Calculated properties

DFT (r2SCAN) gives Ni4ZrMg3 [P4/mmm, tetragonal] an atomic volume of 14.7 Å3/atom.